1. tetragonal Ni₅TlAs (space group No. 123): PBEsol electronic density of states near the Fermi level (within about 0.2 eV) 0.264 states/eV per atom
2. monoclinic Au₆CuAl₂ (space group No. 12): v2-sregTM calculated energy band gap 0.00 eV
3. BeHgZn2Te2Se2 (space group P1): PBEsol conduction-band effective mass 0.09 m₀
4. monoclinic Al₅P₃As₂ (space group No. 5): HSE06 calculated minimum vertical band gap 2.598 eV, harmonic average of the effective mass of holes over crystal directions 0.313 m₀